Compound  Symmetry  Case  Theory  Remark  Result
the reaction SiH3CH3* → CH3* + SiH3* on Si-terminated Mo3Si(110) precovered with 7.4 CH3 per nm²  -  1.35 nm² cell  harmonic transition-state theory on optB88-vdW//rev-vdW-DF2  the same calculation in rev-vdW-DF2 missed its lab check on clean surfaces' barriers; the layer rearranges into a lower form than its reference; the layer has a lower arrangement that the search missed; the layer rearranges into a higher form than its reference, and a lower one may exist  log10(k_rev/s⁻¹) at 300 °C, per site at unit coverages 10.0
4H-SiC  -  Ti(Si)-N(C) associate, lowest-energy structure taken separately for each charge  r²SCAN  not checked against measurements  relaxation volume in charge state +1 with the Fermi level at the valence band maximum 2.4 Å³; ΔV_rel (q = +1, EF = EC) 2.7 Å³; slope of defect formation energy vs. (001) biaxial tensile strain, charge state +1, Fermi level at VBM -148 meV/%; dE_f/dε for uniaxial stress ∥ [100] (ε > 0 in tension, q = +1, EF = E_VBM, min. over orientations) -75 meV/%; maximum strain derivative of the defect formation energy over orientations, uniaxial tension along [100], charge state +1, Fermi level at the VBM -27 meV/%
antimony-doped GaAs (F-43m) with a dopant concentration of 3.4×10²⁰ atoms/cm³ (1.56% of the arsenic replaced)  -  without spin-orbit coupling, periodic arrangement of neutral dopant atoms, undoped bulk r2SCAN cell dimensions  LAK on r2SCAN geometries  not checked against measurements  undoped-host L-valley offset EL − Ec 0.271 eV; conduction valley shift (EL − Ec)_doped − (EL − Ec)_undoped -0.007 eV
amorphous Nb2O5  -  reaction Nb-O + H2 → Nb-H + H-O of one molecule with one Nb-O bond, lowest found in a search over such bonds  r2SCAN+rVV10  this method missed its lab check on reaction energies; a learned potential made the glass; the search is unsure in glasses with a metal; reducing the cations instead may be far more favourable; the attacked bond doesn't fully break  energy change on reaction, starting from the free gas and the gas-free glass (negative when favoured) -0.36 eV
splitting of surface-bound N2O into surface-bound NO and N on the iridium (111) surface already carrying 1.9 cyclopentadienyl ligands per square nanometer  -  slab area 1.61 × 10⁻¹⁴ cm² per cell  r2SCAN+rVV10//rev-vdW-DF2  the same calculation in rev-vdW-DF2 missed its lab check on clean surfaces' barriers; the layer rearranges into a lower form than its reference; the layer has a lower arrangement that the search missed; the barrier may be too high, as the path starts above the reactants' lowest state; counts from the reactant's rearranged layer; the top may be too high, as its layer is in a higher form than the reactant's  activation energy from the adsorbed reactant 0.81 eV
Ga3AlP4  P-43m  interstitial B, an ordered alloy  DD-RSH-CAM  a lower state may be missing; a charge may not be stable; this method missed its lab check on levels  ZPL energy for hole capture by the 0 charge state 1.65 eV; reorganization energy for hole capture by the q = 0 defect 0.12 eV; emission maximum assuming radiative hole capture by a center of charge 0 1.53 eV; emission linewidth at 300 K for hole capture by the 0 charge state 0.19 eV
Si–Si bond cleavage by water in the Si cluster model Si(SiH3)F2-SiH3 in the aqueous phase  -  associative pathway in pure water, 4 extra explicit H2O  r2SCAN-D4/SMD//B3LYP-D4  this method missed its lab check  Gibbs free energy of the reactant complex relative to the separated reactants at 25 °C 23.9 kJ mol⁻¹; first transition-state free energy with respect to infinitely separated reactants (silicon–oxygen bond formation and hydrogen transfer, 25 °C) 32.2 kJ mol⁻¹; free energy ΔG of the reaction intermediate referenced to infinitely separated reactants (adduct, 25 °C) 18.3 kJ mol⁻¹; ΔG(separated reactants → TS2) at 25 °C (H transfer with Si–Si bond breaking) 68.7 kJ mol⁻¹; Gibbs free energy of the product complex relative to the separated reactants at 25 °C -100.3 kJ mol⁻¹
dissociation of [LaCl2(H2O)7]⁺ into [LaCl2(OH)(H2O)4], 2 H2O and H⁺ in aqueous solution  -  -  r2SCAN-D4/SMD//B3LYP-D4 with no outer waters and a literature proton hydration energy  the same calculation in ωB97M-V/SMD missed its lab check; the method's mean absolute error on like measurements is 4.0 log units  pK_a at 25 °C 13.0
a-InGaZnO4  -  H atom (neighbours Zn at 1.72 Å (which has 3 O), In at 1.99 Å (5 O); nearest O at 2.60 and 2.85 Å) at an O vacancy holding one H (charge 0; as H on metal; the missing O was bonded to 3 In and 1 Zn; nearest metals Zn at 1.8 Å, In at 2.2 Å, In at 2.4 Å, In at 2.4 Å and Ga at 3.7 Å)  HSE06 on r2SCAN geometries  a learned potential made the glass; it may ionize in a larger cell; this form is never the stable one in HSE06  Ns↑ − Ns↓ in the atom's PAW sphere 0.023 electrons
monoclinic ZrO2  -  Si(Zr)-Si(Zr) associate, charge +1, spin 1/2, about C1 symmetry, nucleus: Zr with 7 O at 2.04 to 2.37 Å, 2.16 Å from the atom with the most spin  r2SCAN on HSE06 geometries  the isotropic part lacks core polarization; in a test radical the isotropic part was over 25% off the all-electron value  axial hyperfine parameter b of ⁹¹Zr (defined by A∥ = a + 2b) -0.37 MHz
low-cristobalite SiO2(101) (single-silanol coverage: 4.9 nm⁻²)  -  band of the O-H stretch of weakly hydrogen-bonded OH bonded to Al and Si (one mode per cell) at the reacting site before the step Al-O-H* + Hf(NMe2)4 → Al-O-Hf(NMe2)3* + HNMe2 (earlier: AlMe3 monomer binds at O-H and loses Me as CH4, then H2O replaces the grafted group's Me with OH, releasing CH4 (twice)), computational cell 1.6 nm² in area  rev-vdW-DF2  not checked against measurements  IIR per cell (E ⊥ surface) 0.8 km/mol
bare Ge(100), with buckled dimers (p(2×2))  -  Cl atom (bonded to Ti; one of 3 alike) of intact adsorbed TiCl4, coverage 0.78 per nm²  r2SCAN on r2SCAN+rVV10 geometries  -  Cl Bader charge (ground state) -0.60 e; atoms-in-molecules (AIM) charge on Cl with the core vacancy present and its charge counted 0.01 e; screening electrons gained by the adsorbate with the core hole (Bader count, which overstates charge transfer) 0.30; difference between the highest and lowest initial-state Cl 2p3/2 shifts of like atoms 0.16 eV
product complex of the vapor-phase ligand redistribution Co(CH2CHCH2)(CO)3 + SiH2I2 → CoI(CO)3 + SiH2ICH2CHCH2  -  singlet spin state  ωB97X-D3(BJ)  -  entropy with respect to the infinitely separated reactants (298 K, 1 bar) -175.0 J/(mol K); internuclear distance R(C–I) of the additional bond between the two reactant fragments 2.97 angstrom; C-I MBO (additional reactant–reactant bond) 0.12; q_Hirshfeld (first reactant fragment) 0.16 e
the product complex of the gas-phase ligand exchange TaH2F3 + AlH3 → TaH3F2 + AlH2F  -  singlet  r2SCAN-D4//ωB97X-D3(BJ)  not checked against measurements  enthalpy at 298 K with respect to the infinitely separated reactants -146.4 kJ mol⁻¹
uncovered (111) face of palladium  -  surface Pd atom (bonded to 9 Pd, and to 2 C of the adsorbate; 0.1 Å above the adsorbate-free surface's top heavy atom; one of 2 alike) beside intact adsorbed pyridine, surface coverage 0.95 nm⁻²  RPBE ΔSCF on r2SCAN+rVV10 geometries  its lab check passed, but had no case like this  Pd 3d5/2 binding energy (referenced to the Fermi level, calibrated to one measured line) 335.67 eV; Pd 3d5/2 CLS relative to the substrate component 0.58 eV
amorphous InGaO_x (In/Ga = 1/5)  -  O atom (bonded to 3 Ga; 3.84 Å from the defect) at an O vacancy (charge 0; the missing O was bonded to 1 In and 2 Ga; nearest metals Ga at 1.5 Å, In at 1.8 Å, Ga at 2.3 Å, Ga at 3.2 Å and Ga at 3.4 Å)  HSE06 on r2SCAN geometries  such values missed their lab check; a learned potential made the glass  ¹⁷O quadrupolar coupling constant C_Q 6.85 MHz